{"formula": "atomic O on the Ti(0001) surface", "case": "1.9 O atoms/nm², most stable site", "xc": "rev-vdW-DF2", "remark": "magnetic, but relaxed without spin", "maximum host-atom displacement [Å]": 0.16, "energy cost of distorting the host lattice [eV]": 0.09}
{"formula": "clean molybdenum (110) surface", "case": "ordered monolayer of the thiol C6HF5S (R-SH → RS* + ½ H2, R = pentafluorophenyl)", "xc": "rev-vdW-DF2", "remark": "not checked against measurements; a small difference, which magnifies errors", "reaction energy ΔEr per molecule inserted into the monolayer (from 3.58 to 4.09 molecules/nm², negative if downhill) [eV]": -2.4}